Computed values

With HSEsol, we obtain for Cu4Mn2SiGeS8 (space group #6) a largest atomic spin magnetic moment of 4.446 μB.

With DFT-PBEsol, we obtain for the point defect S_P in AlP (space group #44) (under -1% of biaxial strain in the (110) plane, 1 in 16) an energy of substitution of 0.1 eV.

With BLYP, we obtain for MgCdZnO3 (space group Cm) a calculated largest energy gap near the Fermi level of 0.993 eV and a calculated highest occupied to lowest unoccupied eigenvalue gap of 0.993 eV.

Calculations on the (100) facet of ordered Zr0.5Ti0.5O2 (space group #12) (18.2 Å film) with DFT (LDA) yield an ionization energy of 7.4 eV.